With LDA, we obtain for the (110) face of tetragonal Ag5ZrMg4 [P4/mmm, no. 123] (film thickness 6.8 Å) (remark: doubtful) an electronic density of states near the Fermi level (within about 0.2 eV) of 0.508 states/eV per atom.
Calculations on the (001) face of cubic PtSrGe [P213, no. 198] (film thickness 9.9 Å) with PBEsol yield a workfunction of 3.42 eV.
Calculations on monoclinic Ge2Si3C3 [Pm, no. 6] with GFN1-xTB (tight binding) (remark: doubtful: it relaxed to a cell whose proportions differ from the given one's by over 8%) yield an electronic density of states near the Fermi level (within about 0.4 eV) of 0.065 states/eV per atom.
Calculations on the (010) surface of Ca2PbSnO6 [P21/c] (11.6 Å film) with r2SCAN yield an E_vac − E_CBM of 5.10 eV.
With r2SCAN+D3(BJ)-ATM, we obtain for monoclinic Ga4TeSeS2 [Pm, no. 6] a harmonic mean of the directional hole effective masses of 0.428 m₀.
With r2SCAN, we obtain for neutral antisite tantalum on the tungsten sublattice (8-fold site) in tetragonal MoW2Ta [P4mm, no. 99] (32 atoms per supercell, pure elements as reference) an E_form of -0.24 eV.
With r2SCAN+rVV10, we obtain for the (11-20) face of hexagonal MgCN2 [P63/mmc, no. 194] (film thickness 4.9 Å) an E_vac − E_CBM of 1.92 eV.
Calculations on the (010) face of orthorhombic Al3NbTi2 [Cmmm, no. 65] (film thickness 11.9 Å) with r2SCAN yield a surface energy of 1.75 J m-2.
With r2SCAN, we obtain for neutral antisite aluminum on the rhodium sublattice in tetragonal Al5RhW2 [P4/mmm, no. 123] (simulation box of 32 atoms) a mean outward relaxation of the nearest neighbours around the defect of -0.005 Å and a maximum displacement of a host atom from its unrelaxed position of 0.130 Å.
With PBEsol, we obtain for neutral antisite tin on the zirconium sublattice in trigonal SnCuZr [P31m, no. 157] (27 atoms per supercell, pure elements as reference) an E_form of 1.62 eV.
Calculations on a neutral silicon monovacancy in hexagonal Ru5Si3 [P63/mcm, no. 193] (32-atom simulation cell, Si-rich chemical potentials) with HSE06 (remark: doubtful: it includes the strain energy of another functional's geometry) yield an E_form of 3.61 eV.
Calculations on Co substituting for Ga (site 2 of 3) in In3Ga3N4As2 [P3m1] (1 in 9) with SevenNet-0 (machine-learned potential) yield a substitutional energy of 1.56 eV.
With r2SCAN, we obtain for the (10-10) face of C14 Os2Ce [P63/mmc, no. 194] (film thickness 4.6 Å) a workfunction of 2.86 eV.
With PBEsol, we obtain for monoclinic Pt3S4Te2 [C2/m, no. 12] a shortest interatomic distance of 2.400 Å.
With PBEsol+U, we obtain for a bismuth substitutional on vanadium in monoclinic V2CaO6 [C2/m, no. 12] (1 out of 6) a calculated largest E_g near the Fermi energy of 2.191 eV and a calculated gap between the highest occupied and lowest unoccupied levels of 2.191 eV.
With HSE06, we obtain for Zn substituting for Ga in In3GaBi4 [P-43m] (1 in 4) a substitutional energy of -0.02 eV.
With rVV10, we obtain for monoclinic As2Sb2Te3 [C2/m, no. 12] a length of lattice vector a of 7.334 Å, a lattice constant b of 4.243 Å, a cell parameter along the c axis of 13.91 Å, a ρ of 6.051 g/cm^3, an average nearest-neighbor distance of 2.969 Å and a mean interatomic distance between tellurium and its 6 nearest neighbouring atoms of 3.217 Å.
Calculations on the (110) face of orthorhombic SnGe3 [Pmm2, no. 25] (H-capped slab of thickness 10.6 Å) with HSE06 yield a calculated VBM–CBM gap of 1.38 eV.
With HSE06, we obtain for a neutral N vacancy (next to 3 Sc and 3 Y) in YSc2AlN4 [R-3m] (32-atom cell) a calculated largest E_g near the Fermi energy of 0.648 eV and a calculated gap between the highest occupied and lowest unoccupied levels of 0.000 eV.
Calculations on the (101) face of tetragonal AgZrMg [P4/nmm, no. 129] (film thickness 12.6 Å) with optB88-vdW yield an electronic density of states near the Fermi level (within about 0.2 eV) of 0.640 states/eV per atom.
Calculations on a two-dimensional crystal of AlAuClBr3 with HSE06 yield a calculated largest E_g near the Fermi energy of 4.464 eV and a calculated gap between the highest occupied and lowest unoccupied levels of 4.464 eV.
With PBEsol, we obtain for a neutral cobalt monovacancy (next to 4 Al and 4 Ga) in tetragonal AlGa2Co3 [P4/mmm, no. 123] (simulation box of 24 atoms) an electronic density of states near the Fermi level (within about 0.4 eV) of 0.542 states/eV per atom, a spin polarization ratio near the Fermi energy of 2.10 %, a total spin moment m_s of the cell of 0.854 μ_B and a largest local spin magnetic moment μ_spin of 0.194 μ_B.
With PBEsol, we obtain for the (110) face of orthorhombic Al2Pt3La [Cmcm, no. 63] (film thickness 6.3 Å) a workfunction of 3.90 eV.
With optPBE-vdW, we obtain for the (110) face of monoclinic W5Nb2Ta3 [P2/m, no. 10] (film thickness 7.1 Å) a workfunction of 4.18 eV.